First-principles data

We ran r2SCAN on YLu5O9 (space group P3m1) (lattice fixed to that of La5YO9) and found that its avg. NN distance r_NN is 2.366 Å and its d_avg (Lu site to first-shell neighbours) is 2.463 Å.